## a-SiO2 (4.1 OH/nm²), isopropanol adsorbed, lateral cell area: 1.45 nm²
rev-vdW-DF2//r2SCAN+rVV10 results
remark: not checked against measurements; one patch of a glass that a learned potential made; the slab has a lower form
molecular adsorption energy, E(surface + molecule) − E(surface) − E(molecule): -1.05 eV